TASK on r²SCAN+rVV10 geometries run on γ-InSe:N (R3m) with 2% of Se replaced by N (3.4 × 10^20 cm^-3), bulk, neutral dopants in a periodic supercell, site with 3 In neighbors below the layer midplane (along z), pristine r2SCAN+rVV10 lattice constants, 3m site symmetry, SOC neglected (remark: not checked against measurements; another form is close in energy, and other methods may prefer it; its carriers are neither clearly free nor bound) finished: total magnetic moment per dopant = 0.96 Bohr magnetons, magnetic moment of the nitrogen atom = 0.41 Bohr magnetons, magnetic moment on the atoms neighboring N = -0.01 Bohr magnetons
HSE06 run on diamond cubic Si, S_Si defect, charge +1, spin 1/2, about Td symmetry, nucleus: Si with 3 Si at 2.34 Å and 1 S at 2.44 Å, with the most spin, mean of 4 alike finished: Voronoi atomic spin population ρ = 0.112 electrons, integrated s spin density inside the atomic PAW sphere = 0.004 electrons, PAW-sphere p spin population of the atom = 0.037 electrons
r2SCAN run on amorphous In-Ga-Zn oxide (In:Ga:Zn = 10:1:1), In atom (bonded to 6 O at 2.07 to 2.38 Å), defect-free, quenched sample 5 (remark: such values missed their lab check, which had only other elements; a learned potential made the glass) finished: quadrupole coupling constant C_Q of ¹¹⁵In = 136 MHz, electric field gradient asymmetry parameter = 0.84
PBEsol + Landauer transport run on (30-31)[1-210] symmetric tilt GB in hcp Ti (remark: the same calculation in r2SCAN missed its lab check; its magnetic state is unsure) finished: specific resistance, ↑ spin channel only = 4.88 fΩ m², AR_↓ = 4.88 fΩ m²
ωB97M-V/SMD//B3LYP-D4 run on F⁻-induced Si–N bond scission in the SiCN model cluster SiF3-N(CH3)SiH3 in water, 3 additional explicit water molecules, 1 M etchant, associative mechanism (remark: this method missed its lab check; the change with temperature is unreliable; ωB97M-V's Si-N barriers are far below those from measured etch rates) finished: maximum Gibbs energy rise from the reactants or any minimum to a later transition state at 80 °C = 44.7 kJ/mol, log10 of the Eyring rate constant per bond (s⁻¹) at 80 °C and 1 M etchant = 6.3
RPBE-D3(0) on r²SCAN+rVV10 geometries run on one F atom on freestanding graphene with a single-ring hole passivated by 6 H atoms, one on each rim atom (remark: barely checked against measurements) finished: ΔE vs a pristine-sheet adatom (deepest site) = -1.17 eV
DD-PBE0 on HSE06 geometries run on 4H-CSi, S_C-O_C pair, 4H polytype, charge +1, spin 1/2, on the hexagonal site of C and the hexagonal site of C, about C1 symmetry, nucleus: Si with 1 O at 1.87 Å, 2 C at 1.88 to 1.89 Å, 1 Si at 2.39 Å and 1 S at 2.48 Å, 3.1 Å from the atom with the most spin (remark: probably depends on the cell's size; sensitive to the k-mesh; rough, as it's sensitive to the k-mesh; the isotropic part lacks core polarization) finished: ²⁹Si isotropic hyperfine coupling constant = -34.3 MHz, silicon-29 dipolar hyperfine coupling constant (A∥ − A_iso)/2 = -5.39 MHz
r²SCAN on HSE06 geometries run on hexagonal GeO2, Y_Ge-N_O pair, charge 0, spin 1, about C1 symmetry, nucleus: O with 1 Ge at 1.71 Å and 1 Y at 2.09 Å, 2.82 Å from the atom with the most spin (remark: in a test radical the isotropic part was over 25% off the all-electron value) finished: a_iso(¹⁷O) = -8.84 MHz, A_dip(¹⁷O) (A∥ = A_iso + 2A_dip) = -3.55 MHz